DFT results

When β-Nb<sub>3</sub>Br<sub>8</sub> is calculated with revPBE (remark: it relaxed far from the starting structure; the highest of several in any direction), the zone-centre longitudinal optic mode frequency is 289 cm^-1.

We ran r²SCAN on BaFe<sub>12</sub>O<sub>19</sub> [No. 194] (remark: the highest of several in any direction; with HSE06's ε∞) and found that its zone-centre longitudinal optic mode frequency is 723 cm^-1.

When LiV3O8 [P21/m] is calculated with PBE (remark: the highest of several in any direction), the zone-centre longitudinal optic mode frequency is 1028 cm^-1.

When tetragonal rutile SnO<sub>2</sub> is calculated with r2SCAN0 (remark: the highest of several in any direction), the zone-centre longitudinal optic mode frequency is 785 cm^-1.